Computed values

Q: What does hybrid DFT (HSE06) give for tetragonal Mn2IrGe (space group #123)?
A: The near-Fermi-level density of states (DOS, window half-width ≈ 0.2 eV) is 0.348 states/eV per atom, the spin polarization P close to the Fermi level is -13.53 %, the VRH shear modulus G is 66.71 GPa, the modulus of elasticity (Hill average) is 172.1 GPa, the elastic constant C11 is 180.1 GPa and the elastic constant C12 is 97.13 GPa.

Task: estimate the DFT (PBEsol) result for orthorhombic W2IrRh (space group #25).
Answer: volume per atom 15 Å3/atom

Q: What does PBEsol+SOC give for MoTeS4 (space group P2/m)?
A: The total magnetic moment per atom is 0.0 μ_B/atom.

Task: estimate the PET-MAD-S 1.6 (machine-learned potential) result for tetragonal BaHgGa2Al (space group #119) (keeping the BaZnGa2Al lattice).
Answer: frequency of the lowest Γ-point optical mode (negative values denote imaginary frequencies) 51.13 cm-1

Q: What does r2SCAN-L give for cubic Lu2AgSn (space group #225)?
A: The ΔEf is -0.4 eV per atom.

Q: What does hybrid DFT (HSE06) give for orthorhombic IrGaO4 (space group #65)?
A: The computed band gap Eg is 0.0 eV.

Task: estimate the HISS result for tetragonal MgZn4STe4 (space group #82).
Answer: computed Eg (direct) 2.841 eV

Q: What does DFT-LDA give for cubic MgYPt2 (space group #225)?
A: The volume per atom is 18 Å3/atom.